Calculated properties

## α-cristobalite SiO2(101) with 4.9 single silanols per nm², reaction Si-O-H* + AlMe3 → Si-O-AlMe2* + CH4 (next cycle's ligand exchange; following O-H* + SiCl4 → O-SiCl3* + HCl and then O-SiCl3* + H2O → O-SiCl2(OH)* + HCl and then O-SiCl2(OH)* + H2O → O-SiCl(OH)2* + HCl and then O-SiCl(OH)2* + H2O → O-Si(OH)3* + HCl; the grafted Si is bonded to one O of the surface), 1.63 nm² cell
RPBE//r2SCAN+rVV10 results
remark: not checked against measurements
energy of adsorption of the unreacted species (exothermic taken as negative): -0.30 eV
ΔE from infinitely separated reactants to infinitely separated products: -1.26 eV
overall reaction energy at the most favourable site found (isolated reactants → isolated products): -1.93 eV
relative energy of the adsorbed product state before desorption (separated reactants = 0): -1.42 eV
ΔE$_{des}$ (gaseous product): 0.16 eV

## β-Si$_3$N$_4$(10$\bar{1}$0) with NH$_2$ and NH coverages of 4.5 and 4.5 nm⁻², etch step (*N)3SiF + H2O(g) → (*N)2SiF(OH) + *NH (H2O breaking the Si-N back bond), 1.32 nm² cell
HSE06-D3(BJ)//r2SCAN+rVV10 with a ωB97M-V cluster correction results
remark: not checked against measurements
adsorption energy of the pre-reaction complex (negative if exothermic): -0.64 eV

## H/Ge(110) at a coverage of one H on every top-layer Ge atom, etch step (*Ge)(*GeH)2Ge(CH3) + H2O(g) → (*Ge)(*GeH)Ge(CH3)(OH) + *GeH2 (H2O breaking the Ge-Ge chain bond), 1.36 nm² cell
HSE06-D3(BJ)//r2SCAN+rVV10 results
remark: not checked against measurements
adsorption energy of the pre-reaction complex (negative if exothermic): -0.18 eV
energy change on forming the product from the separated reactants: 1.54 eV
reaction energy from separated reactants to product at the most favorable site found: 1.41 eV

## bare anatase TiO$_2$(001) surface, etch step *TiF2 + HF(g) → *TiF2-F + H (on 1 F) (HF splitting its H-F bond; once the site has reacted with 2 HF), 1.28 nm² cell
HSE06-D3(BJ)//r2SCAN+rVV10 results
remark: not checked against measurements; the surface is metastable, as it has a lower form
adsorption energy of the unreacted molecule (negative = exothermic): -0.72 eV

## 2×1-reconstructed Si(100) surface with each dimer atom capped by a single hydrogen atom, reaction Si-H* + GaEt3 → Si-Et* + GaHEt2 (ligand's swap with surface hydrogen), 1.18 nm² cell
HSE06-D3(BJ)//r2SCAN+rVV10 with a ωB97M-V cluster correction results
remark: not checked against measurements
energy of adsorption of the unreacted species (exothermic taken as negative): -0.69 eV
ΔE from infinitely separated reactants to infinitely separated products: -0.26 eV
relative energy of the adsorbed product state before desorption (separated reactants = 0): -0.76 eV
ΔE$_{des}$ (gaseous product): 0.50 eV

## bare 4H-SiC(11$\bar{2}$0), etch step CCl4(g) → CCl3 (on 1 Si) + Cl (on 1 Si), where the CCl3 is held only through its Cl, with no bond from its C to the surface (CCl4 breaking its C-Cl bond), 1.07 nm² cell
HSE06-D3(BJ)//r2SCAN+rVV10 results
remark: not checked against measurements
adsorption energy of the unreacted molecule (negative = exothermic): -0.93 eV

## fluorinated (10$\bar{1}$0)-oriented wurtzite ZnO, fluorine areal density 11.9×10¹⁴ cm⁻², ligand transfer F* + B(NMe2)3 → NMe2* + BF(NMe2)2, which hands NMe2 to a top Zn atom (originally bonded to 4 F and 1 O), 1.34 nm² cell
RPBE//r2SCAN+rVV10 results
remark: not checked against measurements; its electronic state is in doubt; the surface is metastable, as it has a lower form
adsorption energy of the unreacted molecule (negative = exothermic): 0.25 eV

## clean monoclinic ZrO$_2$(001) surface, etch step *ZrF + HF(g) → *ZrF-F + H (on 1 O), where F is shared with Zr (HF splitting its H-F bond; once the site has reacted with 1 HF), 1.07 nm² cell
RPBE//r2SCAN+rVV10 results
remark: not checked against measurements; the surface is metastable, as it has a lower form
adsorption energy of the pre-reaction complex (negative if exothermic): -0.25 eV
energy change on forming the product from the separated reactants: -1.63 eV

## bare Cu(111), reaction GeH4 → GeH3* + H* (dissociative adsorption), 0.88 nm² cell
rev-vdW-DF2//r2SCAN+rVV10 results
remark: not checked against measurements
precursor-state adsorption energy before reaction (negative = bound): -0.21 eV
E(product) − E(separated reactants): -0.77 eV

## hydroxylated hexagonal La$_2$O$_3$(0001) at a coverage of 10.0 OH per nm², reaction O-La(C5H5)2* + H2O → O-La(C5H5)(OH)* + CpH (co-reactant's ligand exchange; following O-H* + LaCp3 → O-La(C5H5)2* + CpH; the grafted La is bonded to one O and two OH of the surface), 1.20 nm² cell
ωB97M-V//r2SCAN+rVV10 results
remark: not checked against measurements; the reference surface relaxed to a lower form; the surface rearranged as it relaxed
precursor-state adsorption energy before reaction (negative = bound): -0.94 eV
reaction energy after desorption of the gaseous product, relative to the separated reactants: 0.26 eV
energy change from separated reactants to products still adsorbed on the surface: -0.38 eV
energy required to desorb the gaseous product: 0.64 eV

## amorphous InGaZnO$_4$ with a surface OH density of 6.9 nm⁻², reaction O-H* + ZnMe2 → O-ZnMe* + CH4 (first ligand exchange), 1.16 nm² cell
HSE06-D3(BJ)//r2SCAN+rVV10 results
remark: not checked against measurements; one patch of a glass that a learned potential made
energy of adsorption of the unreacted species (exothermic taken as negative): -0.97 eV
ΔE from infinitely separated reactants to infinitely separated products: -1.24 eV
overall reaction energy at the most favourable site found (isolated reactants → isolated products): -1.44 eV
relative energy of the adsorbed product state before desorption (separated reactants = 0): -1.49 eV
ΔE$_{des}$ (gaseous product): 0.25 eV

## β phase of the clean GaAs(001)-c(4×4) surface, reaction GeH4(g) → GeH3* + H* (dissociative adsorption) at the two atoms of one dimer (bare As and bare As), the dimer is the middle one of its block, 1.28 nm² cell
rev-vdW-DF2//r2SCAN+rVV10 results
remark: not checked against measurements
precursor-state adsorption energy before reaction (negative = bound): -0.22 eV

## Si$_{0.5}$Ge$_{0.5}$(100)-(2×1) slab with every dimer atom bonded to a single Cl, etch step (*Ge)2(*SiCl)GeCl + Cl(g) → Ge-Cl-Si, with the radical bridging the two atoms whose bond has parted (Cl• breaking the Ge-Si dimer bond, from the Ge side), at a site where one Ge atom starts bonded to Cl at 2.16, Ge at 2.44, Ge at 2.45, Si at 2.47 Å, 1.22 nm² cell
rev-vdW-DF2//r2SCAN+rVV10 results
remark: not checked against measurements; one random arrangement of the alloy; without the halogen atom's spin-orbit coupling
adsorption energy of the unreacted molecule (negative = exothermic): -0.36 eV

## clean InAs(001)-β2(2×4), reaction AsH3(g) → AsH2* + H* (dissociative adsorption; AsH2 goes to the In atom and H to the As atom) at a threefold atom at the trench's edge and the dimer atom that it bears (bare In and bare As), 2.96 nm² cell
rev-vdW-DF2//r2SCAN+rVV10 results
remark: not checked against measurements
precursor-state adsorption energy before reaction (negative = bound): -0.44 eV
E(product) − E(separated reactants): -0.66 eV

## SrTiO$_3$(001) (tetragonal phase, SrO termination, no adsorbates), etch step CH3F(g) → CH3 (on 1 O) + F (on 2 Sr), with the surface's Ti-O parted (CH3F breaking its C-F bond), 1.21 nm² cell
rev-vdW-DF2//r2SCAN+rVV10 results
remark: not checked against measurements
adsorption energy of the unreacted molecule (negative = exothermic): -0.37 eV
energy of the product relative to the separated reactants: -1.61 eV

## diamond(110) covered with H, reaction H(g) + H* → H2(g) (abstraction by a radical) at a surface C atom, 1.07 nm² cell
ωB97M-V//r2SCAN+rVV10 with a CCSD(T) cluster correction results
remark: not checked against measurements
precursor-state adsorption energy before reaction (negative = bound): 0.06 eV
reaction energy after desorption of the gaseous product, relative to the separated reactants: -0.24 eV
energy change from separated reactants to products still adsorbed on the surface: -0.33 eV
energy required to desorb the gaseous product: 0.10 eV